With PBEsol, we obtain for an Ag_Al center in fcc aluminum (remark: this method missed its lab check) a relaxation volume of 0.2 Å3, a dE_f/dε for biaxial strain in the (111) plane, tension positive of -1 meV/% and a formation energy change per unit tensile strain under [100] uniaxial stress of 0 meV/%.